DFT results

| Formula | Space group | System | Theory | Result |
|---|---|---|---|---|
| trigonal Ba₂₄Pt₃Ti₂₀O₇₂C | #156 | - | r2SCAN | magnetic moment 0.00 μB per atom |
| monoclinic HgC₄N₂H₄Br₂ | #12 | - | r²SCAN+D4 | shear modulus 6 GPa; Young's modulus 16 GPa |
| ZrOs2 | P63/mmc | (10-12) surface | r2SCAN | surface energy 2.74 J/m² |
| orthorhombic GaPdEr | #62 | - | r2SCAN | shear modulus 28 GPa; Young's modulus 78 GPa |